Simulation summary

an isolated pair of neutral Ni and Zr atoms, lowest electronic state found, relative to the separate atoms / scalar-relativistic Hartree-Fock (remark: not checked against measurements) / pair interaction energy at an interatomic distance of 0.6 Å 1000.8 eV / pair interaction energy at an interatomic distance of 0.7 Å 540.7 eV / pair interaction energy at an interatomic distance of 0.8 Å 301.9 eV / pair interaction energy at an interatomic distance of 0.9 Å 176.7 eV / pair interaction energy at an interatomic distance of 1 Å 107.4 eV / pair interaction energy at an interatomic distance of 1.1 Å 66.88 eV
isolated neutral Na–K atom pair, lowest-energy electronic solution found, vs. two non-interacting atoms / scalar-relativistic Hartree-Fock (remark: not checked against measurements) / pair interaction energy at an interatomic distance of 0.125 Å 10562.1 eV / pair interaction energy at an interatomic distance of 0.15 Å 7742.5 eV / pair interaction energy at an interatomic distance of 0.2 Å 4499.5 eV / pair interaction energy at an interatomic distance of 0.25 Å 2826.2 eV / pair interaction energy at an interatomic distance of 0.3 Å 1901.5 eV / pair interaction energy at an interatomic distance of 0.35 Å 1356.8 eV